First-principles data

- H₂O(a) → OH(a) + H(a) on Rh(111) precovered with 1.3 hexafluoroacetylacetonato ligands/nm², 1.57 nm² cell, hfac: hexafluoroacetylacetonate: rev-vdW-DF2 (remark: this method missed its lab check on clean surfaces' barriers; the clean surface's cell may differ in width) ΔΔE_TS (covered − clean, each vs. gas phase) -0.18 eV
- reaction Ni(iPr-amd)2* → Ni(iPr-amd)* + iPr-amd* on Ni/Si-terminated NiSi(111) precovered with 3.9 Cl per nm², 1.54 nm² cell, iPr-amd: N,N'-diisopropylacetamidinate: r2SCAN+rVV10//rev-vdW-DF2 (remark: the same calculation in rev-vdW-DF2 missed its lab check on clean surfaces' barriers; the saddle has no imaginary mode on a rigid slab; the layer rearranges into a higher form than its reference, and a lower one may exist; the search may have missed a lower arrangement of the layer; the clean surface was searched harder than the layer; it binds differently on the clean surface; the clean surface's value is doubtful) ΔΔE_TS (covered − clean, each vs. gas phase) 0.90 eV
- the reaction SiH3CH3* → SiH2CH3* + H* on Si-terminated tetragonal WSi2(112) precovered with 4.8 CH3 per nm², 1.24 nm² cell: rev-vdW-DF2 (remark: this method missed its lab check on clean surfaces' barriers; the surface itself rearranges; the layer rearranges into a higher form than its reference, and a lower one may exist; the barrier may be too low, as DFT didn't follow the whole path; DFT didn't follow the whole path; it binds differently on the clean surface) ΔΔE_TS (covered − clean, each vs. gas phase) 0.62 eV
- reaction SiH₂I₂* → SiH₂I* + I* on Si-terminated MnP-type RhSi(011) (axes b < a < c) precovered with 10.1 F per nm², simulation cell of 1.58 nm² in the surface plane: optB88-vdW//rev-vdW-DF2 (remark: the same calculation in rev-vdW-DF2 missed its lab check on clean surfaces' barriers; the layer has a lower arrangement that the search missed; the barrier may be too high, as the path starts above the reactants' lowest state; the surface itself rearranges; counts from the reactant's rearranged layer; the top may be too high, as its layer is in a higher form than the reactant's; may include a further rebuilding of the surface; the clean surface's value is doubtful) ΔΔE_TS (covered − clean, each vs. gas phase) 2.12 eV
- surface step H₂* → 2 H* over mixed Co/Si-terminated CoSi(100) carrying 17.9 H per nm², simulation cell of 1.17 nm² in the surface plane: optB88-vdW//rev-vdW-DF2 (remark: the same calculation in rev-vdW-DF2 missed its lab check on clean surfaces' barriers; getting through the layer probably has a higher barrier; it binds differently on the clean surface) ΔΔE_TS (covered − clean, each vs. gas phase) 0.28 eV
- Al(C₂H₅)₃* ⟶ Al(C₂H₅)₂* + C₂H₅* on Al/Sc-terminated Al₃Sc(111) with an Br areal density of 6.9 atoms per nm², simulation cell of 1.16 nm² in the surface plane: optB88-vdW//rev-vdW-DF2 (remark: the same calculation in rev-vdW-DF2 missed its lab check on clean surfaces' barriers; it binds differently on the clean surface) ΔΔE_TS (covered − clean, each vs. gas phase) 1.52 eV
- reaction TiCpCl3* → TiCl3* + (Cp)* on Si-terminated C54-TiSi2(111) precovered with 3.3 (Cp) per nm², simulation cell of 1.82 nm² in the surface plane: RPBE//rev-vdW-DF2 (remark: only an estimate, as no saddle converged; the clean surface's cell may differ in width) ΔΔE_TS (covered − clean, each vs. gas phase) 1.54 eV
- H abstraction from CH₃CH(CH₃)OH* to give CH₃CH(CH₂)OH* and H* on Mo(110) bearing 1.7 PhEt per nm², 1.75 nm² cell, PhEt: ethylbenzene: rev-vdW-DF2 (remark: this method missed its lab check on clean surfaces' barriers; the search may have missed a lower arrangement of the layer; the clean surface's cell may differ in width) ΔΔE_TS (covered − clean, each vs. gas phase) 0.28 eV
- the reaction Pt(CH2CHCH2)2* → Pt(CH2CHCH2)(CH2CHCH)* + H* on Si-terminated PtSi(011) (axes b < a < c) precovered with 15.8 Si per nm², 1.58 nm² cell: optB88-vdW//rev-vdW-DF2 (remark: the same calculation in rev-vdW-DF2 missed its lab check on clean surfaces' barriers; the surface itself rearranges; the layer rearranges into a higher form than its reference, and a lower one may exist; the search may have missed a lower arrangement of the layer; it binds differently on the clean surface) ΔΔE_TS (covered − clean, each vs. gas phase) 1.10 eV
- reaction TiCpCl3* → Ti(cyclo[CCHCHCHCH])Cl3* + H* on Al-terminated γ-TiAl(110) precovered with 5.8 C2H5 per nm², simulation cell of 1.37 nm² in the surface plane: r2SCAN+rVV10//rev-vdW-DF2 (remark: the same calculation in rev-vdW-DF2 missed its lab check on clean surfaces' barriers; the surface itself rearranges; may include a further rebuilding of the surface; the slab's lower magnetic state isn't used; it binds differently on the clean surface) ΔΔE_TS (covered − clean, each vs. gas phase) 2.05 eV
- reaction Ta(Cp)* → Ta* + (Cp)* on Si-terminated TaSi2(10-12) precovered with 15.7 Si per nm², simulation cell of 1.53 nm² in the surface plane: RPBE//rev-vdW-DF2 (remark: the layer has a lower arrangement that the search missed; the layer is metastable; DFT didn't follow the whole path; the clean surface's value is doubtful) ΔΔE_TS (covered − clean, each vs. gas phase) 1.12 eV
- reaction Ru(CH2CHCHCH2)(PhEt)* → Ru(CH2CHCHCH)(PhEt)* + H* on Ru(0001) precovered with 1.3 PhEt per nm², 1.59 nm² cell, PhEt: ethylbenzene: RPBE//rev-vdW-DF2 ΔΔE_TS (covered − clean, each vs. gas phase) 1.53 eV
- the reaction CH3CH(CH2)CH3* → CH3C(CH2)CH3* + H* on Al-terminated θ-CuAl2(001) precovered with 8.2 N per nm², 1.46 nm² cell: RPBE//rev-vdW-DF2 (remark: the layer has a lower arrangement that the search missed; the surface itself rearranges; the layer rearranges into a higher form than its reference, and a lower one may exist; the search may have missed a lower arrangement of the layer; may include a further rebuilding of the surface) ΔΔE_TS (covered − clean, each vs. gas phase) 0.30 eV
- reaction Co(Me-amd)2* → Co(CH3NC(CH2)NCH3)(Me-amd)* + H* on Si-terminated CoSi2(111) precovered with 6.1 I per nm², 1.49 nm² cell, Me-amd: N,N'-dimethylacetamidinate: r2SCAN+rVV10//rev-vdW-DF2 (remark: the same calculation in rev-vdW-DF2 missed its lab check on clean surfaces' barriers; the surface itself rearranges; the search may have missed a lower arrangement of the layer; may be bound too weakly, as this method favours another spin; it binds differently on the clean surface) ΔΔE_TS (covered − clean, each vs. gas phase) 4.49 eV
- reaction Ni(CH2CHCH2)(Cp)* → Ni(CH2CHCH2)* + (Cp)* on Ni-terminated δ-Ni2Si(100) (axes b < a < c) precovered with 1.9 CH2CHCH2 per nm², simulation cell of 1.05 nm² in the surface plane: rev-vdW-DF2 (remark: this method missed its lab check on clean surfaces' barriers; the layer rearranges into a higher form than its reference, and a lower one may exist; it binds differently on the clean surface) ΔΔE_TS (covered − clean, each vs. gas phase) 1.15 eV
- surface reaction CHC* → C2* + H* on CsCl-type RuSi (110), Ru/Si-terminated, carrying 14.4 Si per nm² beforehand, simulation cell of 0.97 nm² in the surface plane: rev-vdW-DF2 (remark: this method missed its lab check on clean surfaces' barriers; the barrier may be too high, as the path starts above the reactants' lowest state; the surface itself rearranges) ΔΔE_TS (covered − clean, each vs. gas phase) 0.28 eV
- the reaction NiCp(NO)* → Ni(cyclo[CCHCHCHCH])(NO)* + H* on Si-terminated NiSi2(111) precovered with 5.2 CH3 per nm², 1.15 nm² cell: optB88-vdW//rev-vdW-DF2 (remark: the same calculation in rev-vdW-DF2 missed its lab check on clean surfaces' barriers; it binds differently on the clean surface) ΔΔE_TS (covered − clean, each vs. gas phase) 0.77 eV
- reaction IrCp(CO)2* + O* → Ir(cyclo[CCHCHCHCH])(CO)2* + OH* on Ir(211) precovered with 7.7 O per nm², simulation cell of 1.82 nm² in the surface plane: RPBE//rev-vdW-DF2 (remark: the clean surface's cell may differ in width) ΔΔE_TS (covered − clean, each vs. gas phase) 3.40 eV
- the reaction SiH3CH3* → CH3* + SiH3* on Si-terminated NbSi2(10-12) precovered with 16.3 F per nm², 1.53 nm² cell: r2SCAN+rVV10//rev-vdW-DF2 (remark: the same calculation in rev-vdW-DF2 missed its lab check on clean surfaces' barriers; the layer has a lower arrangement that the search missed; the surface itself rearranges; the layer rearranges into a higher form than its reference, and a lower one may exist; may include a further rebuilding of the surface; a lower path, on which other bonds change too, may exist; the clean surface was searched harder than the layer; it binds differently on the clean surface) ΔΔE_TS (covered − clean, each vs. gas phase) 4.29 eV
- cleavage of AlH(CH₃)₂* into Al(CH₃)₂* and H* on NiAl(110) with Al/Ni termination and 3.7 preadsorbed Cp per nm², simulation cell of 1.64 nm² in the surface plane: rev-vdW-DF2 (remark: this method missed its lab check on clean surfaces' barriers; the layer rearranges into a higher form than its reference, and a lower one may exist; the clean surface's cell may differ in width) ΔΔE_TS (covered − clean, each vs. gas phase) 0.76 eV
- dissociation of adsorbed MoO₂Br₂ into adsorbed MoOBr₂ and O on Mo-covered, Si-terminated tetragonal MoSi₂(112) (19.4 Mo nm⁻²), simulation cell of 1.24 nm² in the surface plane: rev-vdW-DF2 (remark: this method missed its lab check on clean surfaces' barriers; the barrier may be far too high, as the path may not begin at the reactant's lowest pose; the clean surface's value is doubtful) ΔΔE_TS (covered − clean, each vs. gas phase) -3.78 eV
- reaction AlH3(N(CH3)3)* → AlH2(N(CH3)3)* + H* on Al-terminated Al3Ti(110) precovered with 15.0 F per nm², simulation cell of 1.4 nm² in the surface plane: RPBE//rev-vdW-DF2 (remark: the layer has a lower arrangement that the search missed; the barrier may be far too high, as the path may not begin at the reactant's lowest pose; the surface itself rearranges; counts from the reactant's rearranged layer; the top may be too high, as its layer is in a higher form than the reactant's; may include a further rebuilding of the surface; it binds differently on the clean surface) ΔΔE_TS (covered − clean, each vs. gas phase) 1.77 eV
- dissociation step Al(CH₃)₂Cl(a) → Al(CH₃)Cl(a) + CH₃(a) on the Al-terminated Al₃Ta(110) slab with extra Al preadsorbed at an areal density of 17.2 nm⁻², simulation cell of 1.4 nm² in the surface plane: RPBE//rev-vdW-DF2 (remark: the clean surface was searched harder than the layer; the clean surface's value is doubtful) ΔΔE_TS (covered − clean, each vs. gas phase) 0.48 eV
- the reaction Si3H8* → SiH3SiH2SiH2* + H* on Si-terminated IrSi(011) (axes b < a < c) precovered with 8.9 Cl per nm², 1.57 nm² cell: optB88-vdW//rev-vdW-DF2 (remark: the same calculation in rev-vdW-DF2 missed its lab check on clean surfaces' barriers; the saddle has no imaginary mode on a rigid slab; DFT didn't follow the whole path; it binds differently on the clean surface; the clean surface's value is doubtful) ΔΔE_TS (covered − clean, each vs. gas phase) 0.42 eV